Simulation summary

rev-vdW-DF2 gives the surface reaction cyclo[CH₂CH₂CH₂CHCH]* -> cyclo[CH₂CH₂CHCHCH]* + H* on the (110) face of D0₂₃ ZrAl₃, Al-terminated (remark: not checked against measurements) a ΔE_rxn (species adsorbed separately) of 0.15 eV.